DFT results

r²SCAN+U predicts that MgNiP4O12 [C2/c] has a splitting between the top valence band and the next same-spin band of 0.02 eV.

r²SCAN+U+rVV10 shifted to the HSE06 gap gives Fe2InBr6Cl2 [P1] a theoretical offset of the absorption onset above the band gap of 0.18 eV, a direct optical absorption onset E_onset at 10 μm⁻¹ of 2.88 eV, an α_direct at λ = 589 nm of 0.20 per μm and a theoretical maximum power conversion efficiency of a 0.5 μm thick solar cell from direct absorption of 16.8 %.

r²SCAN+U gives CuAsTeO6 [P-31c] a R at λ = 450 nm of 13 %, a R at λ = 550 nm of 13 %, a R at λ = 633 nm of 16 % and a R at λ = 650 nm of 16 %.

r2SCAN gives La4InGa2 [R-3m] a real permittivity ε′ at 633 nm of -1.4 and an imaginary part of the dielectric constant at a wavelength of 633 nm of 20.

r2SCAN gives La3Mg3IrAu2 [P-62m] a bulk modulus B of 66 GPa.

HSE06 gives MnFe3Nb8O24 [P1] a largest sphere-integrated Mn moment magnitude of 4.21 μ_B and a largest sphere-integrated Fe moment magnitude of 3.47 μ_B.

r2SCAN gives AlCm3TiS7 [P63] an absolute value of the nuclear quadrupole coupling constant of titanium of 14.3 MHz and a frequency of the uppermost Ti NQR line of 2.96 MHz.

r²SCAN+U predicts that ScTi2VO6 [P1] has a nearest-neighbour bond length d(Ti–O) of 1.89 angstrom, a nearest-neighbour bond length d(Sc–O) of 2.02 angstrom and a nearest-neighbour bond length d(V–O) of 2.09 angstrom.